Q: What does HSE06 hybrid DFT give for C6H5F3N2OS [No. 62]?
A: The calculated band gap is 3.80 eV.

Q: What does r²SCAN+rVV10 give for C22H16CoN14S2 [No. 2]?
A: The calculated band gap is 1.42 eV.

Q: What does r2SCAN meta-GGA give for Zn3CuNi2Hf3 [No. 189]?
A: The calculated band gap is 0.00 eV.

Q: What does HSE06 hybrid DFT give for Na2MgZr2Se6 [C2/m]?
A: The calculated band gap is 1.72 eV.

Task: estimate the HSE06 hybrid DFT result for rock-salt LaP [Fm-3m].
Answer: calculated band gap 0.12 eV

Q: What does HSE06 hybrid DFT give for Na3Sr2TaO6 [C2/m]?
A: The calculated band gap is 5.31 eV.

Task: estimate the r²SCAN+rVV10 result for HfY2Rb2S6 [No. 12].
Answer: calculated band gap 2.41 eV

Task: estimate the HSE06 hybrid DFT result for BiPtSc [No. 216].
Answer: calculated band gap 0.00 eV

Q: What does HSE06 hybrid DFT give for C22H18O8 [P-1]?
A: The calculated band gap is 3.57 eV.

Task: estimate the HSE06 hybrid DFT result for Al2AgCsBr8 [No. 147].
Answer: calculated band gap 4.48 eV

Task: estimate the r²SCAN+U result for U2I6Br [No. 1].
Answer: calculated band gap 0.32 eV

Q: What does GW (G₀W₀@HSE06) give for LaZnSbO [P4/nmm]?
A: The calculated band gap is 0.89 eV.

Task: estimate the HSE06 hybrid DFT result for K2CoO6H6 [No. 148].
Answer: calculated band gap 3.50 eV

Q: What does HSE06 hybrid DFT give for YMgPdGa [F-43m]?
A: The calculated band gap is 0.00 eV.

Task: estimate the HSE06 hybrid DFT result for PdK6As2 [No. 166].
Answer: calculated band gap 0.45 eV

Q: What does GW (G₀W₀@r²SCAN) give for ordered Sn0.25Ge0.75Te [No. 31]?
A: The calculated band gap is 0.83 eV.

Task: estimate the HSE06 hybrid DFT result for IrTiCrO6 [No. 102].
Answer: calculated band gap 0.85 eV

Task: estimate the r2SCAN meta-GGA result for GaFe4Ta [No. 216].
Answer: calculated band gap 0.00 eV

Q: What does HSE06 hybrid DFT give for UMgTl2Te4 [No. 10]?
A: The calculated band gap is 0.84 eV.

Task: estimate the r2SCAN meta-GGA result for InZnLiF6 [No. 102].
Answer: calculated band gap 4.82 eV

Task: estimate the HSE06 hybrid DFT result for CsCl-type CsI [Pm-3m].
Answer: calculated band gap 4.96 eV
Experimentally, it has a band gap of 6.3 eV (B2 (CsCl-type)).

Task: estimate the r2SCAN meta-GGA result for K3Ca2PtO6 [C2/m].
Answer: calculated band gap 0.00 eV

Q: What does HSE06 hybrid DFT give for Ba3Se2O6Br2 [No. 15]?
A: The calculated band gap is 5.56 eV.

Task: estimate the r2SCAN meta-GGA result for NiBaP [No. 14].
Answer: calculated band gap 0.00 eV